DFT results

According to r2SCAN+rVV10, Na<sub>2</sub>TlCeSe<sub>4</sub> (P2/m, no. 10) has a Ce atomic magnetic moment μ(Ce) of 0.74 μB.
According to r2SCAN+U+rVV10, KFe2PdBr8 (Cm) has a Pd atomic magnetic moment μ(Pd) of -0.97 μB.
At the r²SCAN level, HfFe<sub>4</sub>Al (F-43m, no. 216) shows a Hf atomic magnetic moment μ(Hf) of -0.52 μB, a Fe atomic magnetic moment μ(Fe) of 2.25 μB and an Al atomic magnetic moment μ(Al) of -0.15 μB.
According to r²SCAN, CoNi<sub>5</sub>Ir<sub>2</sub> (Pbam, no. 55) has a Co atomic magnetic moment μ(Co) of 2.16 μB and an Ir atomic magnetic moment μ(Ir) of 0.74 μB.